Crystal & Case & Method & Remark & Binary-collision lower limit on the He ion energy needed for the threshold recoil [eV] & Binary-collision lower limit on the Ne ion energy needed for the threshold recoil [eV] & Binary-collision lower limit on the Ar ion energy needed for the threshold recoil [eV] & Binary-collision lower limit on the Kr ion energy needed for the threshold recoil [eV] & Binary-collision lower limit on the Xe ion energy needed for the threshold recoil [eV] & Knock-on threshold (incident electron energy) [keV] \\
\hline
reconstruction of clean monoclinic HfO₂(001) in which S was then put in place of O at 8.5 per nm² & recoil ejection of Hf from the surface, kick along the outward normal to the Hf atom, which has 2 Hf-O and 4 Hf-S bonds to the surface and lies 1.38 Å below the highest atom, 1.06 nm² cell at 0 K & r²SCAN molecular dynamics & not checked against measurements; may be off, as the trajectory didn't conserve energy well; it passes close to another atom; from the kinematics of one elastic head-on hit from behind, so not a sputtering threshold & 160 & 37.6 & 23.0 & 15.8 & 14.1 & 673 \\
initially bare Cu(111), then modified (added O: 1.5 per nm²) & recoil ejection of O from the surface, kick along the outward normal to the O atom, which has 3 O-Cu bonds to the surface and is outermost, 0.66 nm² cell at 0 K & r²SCAN molecular dynamics & this method missed its lab check on differences between elements' cohesive energies; may be off, as the trajectory didn't conserve energy well; from the kinematics of one elastic head-on hit from behind, so not a sputtering threshold & 7.64 & 4.96 & 5.99 & 9.08 & 12.6 & 34.5 \\
Si0.5Ge0.5(100)-(2×1), with one H on each dimer atom & recoil ejection of Ge from the surface, kick along the outward normal to the Ge atom, which has 3 Ge-Ge and 1 Ge-Si bonds to the surface and lies 2.66 Å below the highest atom, 1.22 nm² cell at 0 K & r²SCAN molecular dynamics & not checked against measurements; it probably has to squeeze past another atom; a weaker kick sends it skimming sideways, and might free it in the end; from the kinematics of one elastic head-on hit from behind, so not a sputtering threshold & 55.1 & 16.0 & 11.9 & 11.0 & 11.9 & 283 \\
bare anatase TiO2(101) & recoil ejection of O from the surface, kick along the outward normal to the O atom, which has 2 O-Ti bonds to the surface and is outermost, 1.16 nm² cell at 0 K & r²SCAN molecular dynamics & not checked against measurements; from the kinematics of one elastic head-on hit from behind, so not a sputtering threshold & 15.1 & 9.82 & 11.9 & 18.0 & 25.0 & 66.3 \\
bare tetragonal SrTiO3(001), SrO-ended & recoil ejection of Sr from the surface, kick along the outward normal to the Sr atom, which has 8 Sr-O bonds to the surface and lies 0.19 Å below the highest atom, 1.21 nm² cell at 0 K & r²SCAN molecular dynamics & not checked against measurements; from the kinematics of one elastic head-on hit from behind, so not a sputtering threshold & 68.5 & 18.8 & 13.3 & 11.4 & 11.9 & 342 \\
rearranged form of fluorinated β-Ga2O3(010), with terminal F and bridging F & recoil ejection of O from the surface, kick along the outward normal to the O atom, which has 4 O-Ga bonds to the surface and lies 3.01 Å below the highest atom, 1.37 nm² cell at 0 K & r²SCAN molecular dynamics & not checked against measurements; it probably has to squeeze past another atom; from the kinematics of one elastic head-on hit from behind, so not a sputtering threshold & 17.6 & 11.4 & 13.8 & 21.0 & 29.1 & 76.6 \\
H/Si(111) (initially one H atop each surface Si) with 5.2 × 10¹⁴ cm⁻² of added HF & recoil ejection of H from the surface, kick along the outward normal to the H atom, which has 1 H-Si bond to the surface and lies 1.44 Å below the highest atom, 1.15 nm² cell at 0 K & r²SCAN molecular dynamics & this method missed its lab check on differences between elements' cohesive energies; from the kinematics of one elastic head-on hit from behind, so not a sputtering threshold & 6.32 & 22.4 & 42.3 & 86.4 & 134 & 1.86 \\
(110) surface of molybdenum, initially bare, with 3.6 bromine atoms added per square nanometer & recoil ejection of Br from the surface, kick along the outward normal to the Br atom, which has 3 Br-Mo bonds to the surface and is outermost, 0.84 nm² cell at 0 K & r²SCAN molecular dynamics & this method missed its lab check on differences between elements' cohesive energies; the fragment may still share charge with the slab where its flight was stopped; from the kinematics of one elastic head-on hit from behind, so not a sputtering threshold & 23.6 & 6.67 & 4.83 & 4.29 & 4.56 & 138 \\
GaN(0001) covered with ¾ Cl per top-layer Ga & recoil ejection of N from the surface, kick along the outward normal to the N atom, which has 4 N-Ga bonds to the surface and lies 2.76 Å below the highest atom, 1.05 nm² cell at 0 K & r²SCAN molecular dynamics & not checked against measurements; it probably has to squeeze past another atom; from the kinematics of one elastic head-on hit from behind, so not a sputtering threshold & 17.5 & 12.5 & 15.8 & 24.7 & 34.8 & 72.2 \\
4H-SiC(0001), with one OH on each top Si atom & recoil ejection of H from the surface, kick along the outward normal to the H atom, which has 1 H-O bond to the surface and is outermost, 0.98 nm² cell at 0 K & r²SCAN molecular dynamics & not checked against measurements; from the kinematics of one elastic head-on hit from behind, so not a sputtering threshold & 9.42 & 33.4 & 63.1 & 129 & 200 & 2.78 \\
reconstructed OH-terminated a-InGaZnO₄ surface & recoil ejection of Zn from the surface, kick along the outward normal to the Zn atom, which has 4 Zn-O bonds to the surface and lies 1.66 Å below the highest atom, 1.16 nm² cell at 0 K & r²SCAN molecular dynamics & not checked against measurements; may be off, as the trajectory didn't conserve energy well; it passes close to another atom; a learned potential made the glass; from the kinematics of one elastic head-on hit from behind, so not a sputtering threshold & 67.1 & 20.3 & 15.5 & 14.8 & 16.4 & 329 \\